DFT results

Formula; Symmetry; Method; Cell volume per atom [Å^3/atom]
tetragonal Ac2TeSe2; I-42d; DFT-r2SCAN; 33.3